* a shorted capacitor of wurtzite Al0.75Sc0.25N (0001) between B-ended TiB2(0001) electrodes, 8 cation planes thick, ordered alloy with zigzag chains of the rarer cation, AlB2-type TiB2 strained to fit the film, abrupt single-domain model, at the interface that the polarization points toward: r2SCAN+rVV10 (remark: not checked against measurements; the electrode is strained by up to 6.8%) areal density of Al(film)–B(electrode) contacts 8.4 per nm², shortest contact distance between film Al and electrode B atoms 2.27 angstrom, mean contact distance d(Al_film–B_electrode) 2.28 angstrom, areal density of Sc(film)–B(electrode) contacts 11.1 per nm², shortest contact distance between film Sc and electrode B atoms 2.40 angstrom, mean contact distance d(Sc_film–B_electrode) 2.82 angstrom